{"formula": "orthorhombic PtGe (101) on trigonal SrZn₂As₂ (0001)", "xc": "r²SCAN+rVV10", "shortest interatomic distance across the interface [Å]": 2.51, "interface dipole potential [eV]": 0.757}
{"formula": "Cmcm ScGe(010) on Imma Zn2SnO4(001) [spinel (100)]", "xc": "r²SCAN+rVV10", "remark": "this method failed a lab check: work of separation", "work of separation (WoS) [J m-2]": 2.29}
{"formula": "gamma-Y₂Si₂O₇", "sg": "P2₁/c", "xc": "r²SCAN", "net spin moment [μB/atom]": 0.00}
{"formula": "P63/mmc TaS2(0001) on Cmcm BaPdS2(110), fit 2", "xc": "r²SCAN+rVV10", "remark": "this method failed a lab check: work of separation", "work of separation (WoS) [J m-2]": 0.665}
{"formula": "Nowotny–Juza LiZnP (110) on orthorhombic SiSe₂ (010)", "xc": "r²SCAN+rVV10", "work of separation (WoS) [J m-2]": 0.240, "shortest interatomic distance across the interface [Å]": 2.85, "interface dipole potential [eV]": 0.159}
{"formula": "Ge–Si₀.₈₄₃₇₅Ge₀.₁₅₆₂₅ heterointerface on a (001) Si₀.₀₃Ge₀.₉₇ substrate", "xc": "HSE06+SOC", "CBM of the second layer relative to the first layer [eV]": -0.640, "VBM of the first layer relative to the second layer [eV]": 0.454, "computed energy gap of the first layer [eV]": 0.715, "computed energy gap of the second layer [eV]": 0.529}
{"formula": "P4/nmm LiOH(001) on I4/mmm Ca4Bi2O(001)", "xc": "r²SCAN+rVV10 with HSE06 band edges", "VBM of the film relative to the substrate [eV]": -5.70, "CBM of the film relative to the substrate [eV]": -0.433}
{"formula": "Y₂Hf₂N₃", "sg": "R3̄m", "xc": "r²SCAN", "average volume per atom [Å^3/atom]": 15.0}
{"formula": "trigonal Cs₂PtC₂ (112̄0) on monoclinic BiVO₄ (010), lattice match 2", "xc": "r²SCAN+rVV10", "work of separation (WoS) [J m-2]": 0.821, "shortest interatomic distance across the interface [Å]": 2.73, "interface dipole potential [eV]": -2.81}
{"formula": "cubic SrTiO₃ (110) on orthorhombic InGaN₂ (100) [wurtzite (11-20)]", "xc": "r²SCAN+rVV10", "work of separation (WoS) [J m-2]": 1.58, "shortest interatomic distance across the interface [Å]": 1.90, "interface dipole potential [eV]": -1.16}
{"formula": "ML BiOI/Sb (0001) interface", "xc": "r²SCAN+rVV10", "ideal work of separation (unrelaxed) [J m-2]": 0.212, "interfacial spacing [Å]": 3.64, "contact work function [eV]": 4.30, "change in E_vac after adding the 2D layer [eV]": 0.197}
{"formula": "hexagonal NiAs (101̄1) contact to monoclinic As₂Te₃ (201), lattice match 2", "xc": "r²SCAN+rVV10 with HSE06 band edges", "remark": "this method failed a lab check: a barrier's change between two metals on one substrate", "n-SBH [eV]": 0.258, "p-SBH [eV]": 0.407}